1. H* + MoO$_{2}$Br$_{2}$* → HBr* + MoO$_{2}$Br* on Si-terminated Mo$_{5}$Si$_{3}$(110): rev-vdW-DF2 (remark: a much lower path may exist) Mo-Br bond length in the transition state (breaking bond) 3.07 Å, d(Br–H) at the transition state for the incipient bond 1.48 Å, magnitude of the imaginary vibrational wavenumber at the saddle point, slab kept rigid 15 1/cm, net Bader charge of the adsorbate at the transition state -0.66 e, ZPE correction to E$_{a}$,fwd -0.04 eV